Ge₄STe₃ (space group No. 13), (010) surface plane, Te-terminated, with Ge₂S beneath by r2SCAN+rVV10 -> calculated surface gap 0.40 eV
Ca6Se5S (space group C2/m), (010) surface, ending in Ca2Se2 over Ca2SeS by r2SCAN+rVV10 -> calculated surface gap 1.90 eV
AgLaO₈Se₂ (space group No. 2), (001) surface plane, O-terminated, with O and O beneath by r²SCAN -> calculated surface gap 2.48 eV
B-type AlO₉P₃ (space group No. 14), (100) surface plane, terminated by 2 O, with Al beneath by r²SCAN -> calculated surface gap 4.92 eV
BaZnAsF (space group P4/nmm), (101) surface, ending in As over ZnF by r²SCAN -> calculated surface gap 0.59 eV
Yb2O2(CN2) (space group P-3m1), (01-11) surface, ending in O over N by r²SCAN -> calculated surface gap 0.40 eV
DyP₅ (space group No. 11), (101̄) surface plane, P-terminated, with DyP₂ beneath by r²SCAN (remark: 4f levels left out) -> calculated surface gap 0.30 eV
CdGa₄SSb₄ (space group No. 160), (112̄0) surface plane, CdGa4SSb4-terminated, with CdGa4SSb4 beneath by r2SCAN+rVV10 -> calculated surface gap 0.41 eV
CuF₂O₃W (space group No. 11), (101̄) surface plane, terminated by 2 F, with W beneath by r²SCAN -> calculated surface gap 1.13 eV
Mg2NiO3 (space group C2/m), (111) surface, ending in MgNiO2 over Mg2O2 by r2SCAN+U -> calculated surface gap 2.98 eV
Sr2FeSbO6 (space group I4/m), (100) surface, ending in 2 O over Sr2FeSbO2 by r2SCAN+U -> calculated surface gap 1.89 eV
FeO₆PtSb (space group No. 163), (101̄0) surface plane, terminated by a half layer of Fe₂O₄, with PtSbO₄ beneath by r2SCAN+U -> calculated surface gap 0.73 eV